compound; space group; case; functional; remark; result
tetragonal YScGa2N4 (yttrium scandium gallium nitride); #119; -; mBJ; -; "hole mass (harmonic mean over directions) 0.619 m_e; median energy of the optical transitions 6.468 eV"
Zr2HfSn2Se10; P3m1; -; v2-sregTM; -; hole mass (harmonic mean over directions) 0.311 m_e
orthorhombic Cd4MgS4Te; #44; -; PBEsol; doubtful; hole mass (harmonic mean over directions) 0.551 m_e
tetragonal Cs2AuH5 (cesium gold hydride); #107; -3% biaxial strain in the (001) plane; PBEsol+D4; -; "hole mass (harmonic mean over directions) 1.118 m_e; energy relative to the unstrained cell 2.035 meV/atom; mean in-plane stress, positive in tension -0.516 GPa"